rhombohedral Ge₅SSe₂Te₂ [R3m]
functional: DFT (PBEsol)
frequency of the lowest Γ-point optical mode (negative values denote imaginary frequencies): 43.05 cm^-1

rhombohedral CuBr₃ [R-3m], in the AgBr₃ lattice
functional: DFT (PBEsol)
remark: without LO-TO splitting
highest optical phonon frequency at Γ: 151 cm^-1